Calculated properties

| Compound | System | Theory | Remark | Result |
|---|---|---|---|---|
| clean Ru(0001) | reaction RuO4 → RuO3* + O* at a full inhibitor layer of aniline (bound by aniline → C6H6N* + ½ H2; 1.9 per nm²), less one molecule per cell,, slab cell with a surface area of 1.57 nm² | rev-vdW-DF2//r²SCAN+rVV10 | not checked against measurements; its electronic state is in doubt | reaction energy (from the separated reactants to the adsorbed products) -4.78 eV |
| the reaction SiHOC(CH3)(CHC(CH3)(O))* → acac* + SiH* on Rh(211) | acac: acetylacetonate | optB88-vdW//rev-vdW-DF2 | not checked against measurements; a bond is so stretched that an adsorbate may be little more than its pieces | reaction energy (each species adsorbed separately) -0.45 eV |
| the reaction CH2C(CH2)O* → CH2C(CH)O* + H* on Ir(111) | - | optB88-vdW//rev-vdW-DF2 | not checked against measurements | reaction energy (each species adsorbed separately) 0.60 eV |
| the reaction CH2CCH* + O* → CHCCH* + OH* on Mo(110) | - | r²SCAN+rVV10//rev-vdW-DF2 | not checked against measurements | reaction energy (each species adsorbed separately) 0.75 eV |
| reaction Ni(Me-amd)* + H* → Ni* + HMe-amd* on Si-terminated NiSi2(111) | HMe-amd: N,N'-dimethylacetamidine, Me-amd: N,N'-dimethylacetamidinate | rev-vdW-DF2 | this method puts whole depositions too far uphill | reaction energy (each species adsorbed separately) 0.75 eV |
| W(C₂H₅)* → W* + C₂H₅* on the W(110) surface | - | rev-vdW-DF2 | this method puts whole depositions too far uphill | reaction energy (each species adsorbed separately) -0.27 eV |
| a-Si₃N₄ with 4.3 NH₂/nm² and 4.3 NH/nm² | reaction N-H* + WCl5 → N-WCl4* + HCl at a full inhibitor layer of acetic acid (bound by AcOH + NH2* → C2H3O2* + NH3; 4.3 per nm²), less one molecule per cell,, slab cell with a surface area of 1.16 nm² | r²SCAN+rVV10 | not checked against measurements; its edge-sharing tetrahedra may be unusually reactive; one patch of a glass that a learned potential made; the slab has a lower form | reaction energy (from the separated reactants to the separated products) -0.55 eV |
| the reaction Ti(N(CH3)2)2* + H* → Ti(N(CH3)2)* + HN(CH3)2* on N/Ti-terminated TiN(100) | - | rev-vdW-DF2 | this method puts whole depositions too far uphill | reaction energy (each species adsorbed separately) 1.06 eV |
| amorphous HfO2 with 6.7 OH per nm² | reaction O-H* + Ru(EtCp)2 → O-Ru(EtCp)* + EtCpH (Ru(EtCp)2 = bis(ethylcyclopentadienyl)ruthenium) at a full inhibitor layer of (dimethylamino)trimethylsilane (bound by SiMe3(NMe2) + H* → SiC3H9* + C2H7N; 2.5 per nm²), less one molecule per cell,, 1.19 nm² cell | ωB97M-V//r²SCAN+rVV10 | not checked against measurements; one patch of a glass that a learned potential made | reaction energy (from the separated reactants to the adsorbed products) 0.96 eV; reaction energy (from the separated reactants to the separated products) 1.42 eV |
| clean Cu(111) | reaction [C8H20NSi]* + Hf(NMe2)4 → NMe2* + [C8H20NSi]Hf(NMe2)3* (Hf(NMe2)4 = tetrakis(dimethylamido)hafnium) at a full inhibitor layer of butyl(dimethylamino)dimethylsilane (bound by SiMe2(nBu)(NMe2) → SiC8H20N* + ½ H2; 1.3 per nm²), slab cell with a surface area of 1.48 nm² | r²SCAN+rVV10 | not checked against measurements | reaction energy (from the separated reactants to the adsorbed products) 0.23 eV |
| H dissociation step SiH₂OC(CH₃)(CHC(CH₃)(O))(ad) → SiHOC(CH₃)(CHC(CH₃)(O))(ad) + H(ad) on the Si-terminated RhSi(011) slab (MnP-type bulk cell with b < a < c) | - | rev-vdW-DF2 | not checked against measurements | reaction energy (each species adsorbed separately) -0.17 eV |
| amorphous WO₃ with 4.1 OH/nm² (model of the native oxide on W) | reaction pyridine → C5H5N(H)* (in which the surface's O-H bond parts, with what it took from the surface in brackets), slab cell with a surface area of 1.46 nm² | r²SCAN+rVV10 | not checked against measurements; one patch of a glass that a learned potential made | reaction energy (from the separated reactants to the adsorbed products) -1.39 eV |
| otherwise H-saturated 4H-SiC(0001̄) | reaction SiH2(g) → SiH2* (addition to dangling bonds; one Si atom bonds to the bare site) at a bare C atom, with an H-terminated C neighbour, 0.98 nm² supercell | ωB97M-V//r²SCAN+rVV10 with a CCSD(T) cluster correction | not checked against measurements; a structure isn't fully relaxed | reaction energy (from the separated reactants to the product) -3.39 eV |
| the reaction SiHCl2* → SiCl2* + H* on Si-terminated TiSi(210) (axes b < c < a) | - | RPBE//rev-vdW-DF2 | not checked against measurements | reaction energy (each species adsorbed separately) 0.23 eV |
| methylated amorphous SiO₂ with 2.8 Si-CH₃/nm² and 1.4 OH/nm² (model of SiOCH) | reaction Ru(tmm)(CO)3 → Ru(tmm)(CO)2* + CO (Ru(tmm)(CO)3 = tricarbonyl(trimethylenemethane)ruthenium) at a full inhibitor layer of 1,3-dimethylimidazol-2-ylidene (bound by IMe + H* → C5H9N2*; 0.7 per nm²), slab cell with a surface area of 1.45 nm² | rev-vdW-DF2//r²SCAN+rVV10 | not checked against measurements; one patch of a glass that a learned potential made; the slab may have a lower form | reaction energy (from the separated reactants to the adsorbed products) 0.85 eV; reaction energy (from the separated reactants to the separated products) 1.03 eV |
| cyclo[C(C)CCHCHCH]* ⟶ CCHCHCHCC* on Al₃Sc(111) with mixed Al/Sc termination | - | r²SCAN+rVV10//rev-vdW-DF2 | not checked against measurements | reaction energy (each species adsorbed separately) 0.64 eV |
| reaction Al(CH3CH(CH2)CH3)Cl* → Al(CH3CH(CH2)CH3)* + Cl* on Al-terminated θ-CuAl2(001) | - | rev-vdW-DF2 | this method puts whole depositions too far uphill | reaction energy (each species adsorbed separately) 0.27 eV |
| CH₃NCH₂(a) → CH₂NCH₂(a) + H(a) on the Si-terminated (112) face of the tetragonal polymorph of MoSi₂ | - | rev-vdW-DF2 | not checked against measurements | reaction energy (each species adsorbed separately) -0.43 eV |
| the reaction CH3I* → CH3* + I* on Si-terminated C49-TiSi2(021) (axes a < c < b) | - | optB88-vdW//rev-vdW-DF2 | not checked against measurements | reaction energy (each species adsorbed separately) -1.99 eV |
| reaction Ni(PF3)* → Ni* + PF3* on Ni-terminated δ-Ni2Si(100) (axes b < a < c) | - | RPBE//rev-vdW-DF2 | this method puts whole depositions too far uphill | reaction energy (each species adsorbed separately) 0.00 eV |
| amorphous Al2O3 with 7.2 OH per nm² | reaction O-H* + HfCp2Me2 → O-Hf(C5H5)Me2* + CpH (HfCp2Me2 = bis(cyclopentadienyl)dimethylhafnium), 1.11 nm² cell | rev-vdW-DF2//r²SCAN+rVV10 | not checked against measurements; one patch of a glass that a learned potential made; the slab has a lower form | reaction energy (from the separated reactants to the adsorbed products) -1.14 eV; reaction energy (from the separated reactants to the separated products) -0.48 eV; reaction energy (from the separated reactants to the separated products, with the surface annealed) -0.64 eV; desorption energy of the gaseous product 0.66 eV |
| SiH₂I₂* → SiHI₂* + H* on the Si-terminated Mo₃Si(110) surface | - | RPBE//rev-vdW-DF2 | not checked against measurements | reaction energy (each species adsorbed separately) 0.09 eV |